AsTeS3 (P21/c) by r²SCAN shifted to the HSE06 gap with spin–orbit coupling -> index of refraction along b at a wavelength of 589 nm 3.05, n (λ = 589 nm, E at 29° to c) 3.20, index of refraction at 31° to the a-axis for a wavelength of 589 nm 4.75
SnLiKF4 (P21/m) by r²SCAN shifted to the HSE06 gap -> n (λ = 589 nm, E at 52° to c) 1.57, index of refraction at 31° to the a-axis for a wavelength of 589 nm 1.62, index of refraction along b at a wavelength of 589 nm 1.72
Ga2FeGeO6 (C2/c) by r²SCAN+U shifted to the HSE06 gap -> index of refraction at 4° to the a-axis for a wavelength of 589 nm 1.96, index of refraction along b at a wavelength of 589 nm 1.98, refractive index at 589 nm nearly normal to the ab plane 2.01
InAsO4 (I41/amd) by r²SCAN shifted to the HSE06 gap -> ordinary refractive index at 589 nm 1.86, real part of the refractive index for E ∥ c at 589 nm 1.97
Bi2CdFr4 (R-3m) by r²SCAN+rVV10 shifted to the HSE06 gap -> ordinary refractive index at 589 nm 2.94, real part of the refractive index for E ∥ c at 589 nm 4.64
YHIBr (R3m) by r²SCAN+rVV10 shifted to the HSE06 gap -> ordinary refractive index at 589 nm 2.31, real part of the refractive index for E ∥ c at 589 nm 2.25
Mg2Tl3F7 (I4/mmm) by r²SCAN shifted to the HSE06 gap -> ordinary refractive index at 589 nm 1.87, real part of the refractive index for E ∥ c at 589 nm 1.85
Am(BH4)2 (Fdd2) by r²SCAN shifted to the HSE06 gap -> refractive index along the a axis at 589 nm 2.20, index of refraction along b at a wavelength of 589 nm 2.20, real part of the refractive index for E ∥ c at 589 nm 2.35
EuCaCl4 (Cmmm) by r²SCAN+rVV10 shifted to the HSE06 gap -> refractive index along the a axis at 589 nm 1.66, index of refraction along b at a wavelength of 589 nm 1.65, real part of the refractive index for E ∥ c at 589 nm 1.71
PrScS3 (Pnma) by r²SCAN shifted to the HSE06 gap -> refractive index along the a axis at 589 nm 2.84, index of refraction along b at a wavelength of 589 nm 2.76, real part of the refractive index for E ∥ c at 589 nm 2.78
ZnC2H6 (P21/c) by r²SCAN+rVV10 shifted to the HSE06 gap -> index of refraction at 22° to the a-axis for a wavelength of 589 nm 1.68, index of refraction along b at a wavelength of 589 nm 1.76, n (λ = 589 nm, E at 11° to c) 1.77
Na3ThC4O12 (R32) by r²SCAN shifted to the HSE06 gap -> ordinary refractive index at 589 nm 2.42, real part of the refractive index for E ∥ c at 589 nm 1.52
Ca2Rb3Br7 (I4/mmm) by r²SCAN+rVV10 shifted to the HSE06 gap -> ordinary refractive index at 589 nm 1.70, real part of the refractive index for E ∥ c at 589 nm 1.71
SnCeRbSe3 (P21/m) by r²SCAN+rVV10 shifted to the HSE06 gap -> n (λ = 589 nm, E at 12° to c) 2.35, index of refraction at 29° to the a-axis for a wavelength of 589 nm 2.65, index of refraction along b at a wavelength of 589 nm 2.86
BiTlRa (P3m1) by r²SCAN+rVV10 shifted to the HSE06 gap -> ordinary refractive index at 589 nm 4.43, real part of the refractive index for E ∥ c at 589 nm 4.12
Rb2Fr2OAt2 (I4/mmm) by r²SCAN+rVV10 shifted to the HSE06 gap -> ordinary refractive index at 589 nm 1.84, real part of the refractive index for E ∥ c at 589 nm 2.02
TaCs2F7 (C2/c) by r²SCAN shifted to the HSE06 gap -> n (λ = 589 nm, E at 18° to c) 1.51, index of refraction along b at a wavelength of 589 nm 1.53, index of refraction at 60° to the a-axis for a wavelength of 589 nm 1.54
C14H20N2O (P-1) by r²SCAN+rVV10 shifted to the HSE06 gap -> refractive index at 589 nm in a direction 51° from the b axis 1.63, index of refraction at 35° to the a-axis for a wavelength of 589 nm 1.67, n (λ = 589 nm, E at 36° to c) 1.72
Al2MnCuBa2F14 (C2/c) by r²SCAN+U shifted to the HSE06 gap -> index of refraction at 9° to the a-axis for a wavelength of 589 nm 1.47, index of refraction along b at a wavelength of 589 nm 1.48, refractive index at 589 nm nearly normal to the ab plane 1.51
VSrCsBr6 (P312) by r²SCAN+U+rVV10 shifted to the HSE06 gap -> ordinary refractive index at 589 nm 1.77, real part of the refractive index for E ∥ c at 589 nm 1.75
SnK2I2Br2 (C2/m) by r²SCAN+rVV10 shifted to the HSE06 gap -> RI at 589 nm (almost normal to the bc plane) 2.04, index of refraction along b at a wavelength of 589 nm 2.23, n (λ = 589 nm, E at 4° to c) 2.24
SrP2 (P21/c) by r²SCAN shifted to the HSE06 gap -> refractive index n at 589 nm for polarisation normal to (100) 3.19, index of refraction along b at a wavelength of 589 nm 3.46, real part of the refractive index for E ∥ c at 589 nm 4.11
ScY3O6 (R-3) by r²SCAN shifted to the HSE06 gap -> ordinary refractive index at 589 nm 1.94, real part of the refractive index for E ∥ c at 589 nm 1.93
CoZn2O4 (P4122) by r²SCAN+U shifted to the HSE06 gap -> ordinary refractive index at 589 nm 2.93, real part of the refractive index for E ∥ c at 589 nm 2.72
SnCaBa2Se4 (P2/m) by r²SCAN+rVV10 shifted to the HSE06 gap -> index of refraction at 3° to the a-axis for a wavelength of 589 nm 2.82, refractive index at 589 nm nearly normal to the ab plane 2.88, index of refraction along b at a wavelength of 589 nm 2.89
Cu2KF5 (C2/c) by r²SCAN shifted to the HSE06 gap -> n (λ = 589 nm, E at 22° to c) 1.47, index of refraction along b at a wavelength of 589 nm 1.56, index of refraction at 59° to the a-axis for a wavelength of 589 nm 1.58
ZrTh3Sr4N8 (R-3m) by r²SCAN shifted to the HSE06 gap with spin–orbit coupling -> ordinary refractive index at 589 nm 2.88, real part of the refractive index for E ∥ c at 589 nm 2.85
CsNaHfO3 (Cmcm) by r²SCAN shifted to the HSE06 gap -> refractive index along the a axis at 589 nm 1.78, index of refraction along b at a wavelength of 589 nm 1.86, real part of the refractive index for E ∥ c at 589 nm 1.83
C12H16CdK2N12O16 (C2/m) by r²SCAN+rVV10 shifted to the HSE06 gap -> n (λ = 589 nm, E at 25° to c) 1.47, index of refraction along b at a wavelength of 589 nm 1.79, index of refraction at 33° to the a-axis for a wavelength of 589 nm 1.82
Sn4GeSe5 (I4) by r²SCAN+rVV10 shifted to the HSE06 gap -> ordinary refractive index at 589 nm 5.64, real part of the refractive index for E ∥ c at 589 nm 5.07
PuCa2O4 (Pbam) by r²SCAN shifted to the HSE06 gap -> refractive index along the a axis at 589 nm 1.93, index of refraction along b at a wavelength of 589 nm 1.98, real part of the refractive index for E ∥ c at 589 nm 2.00
CrSI (Pmmn) by r²SCAN+rVV10 shifted to the HSE06 gap -> refractive index along the a axis at 589 nm 3.31, index of refraction along b at a wavelength of 589 nm 3.42, real part of the refractive index for E ∥ c at 589 nm 2.97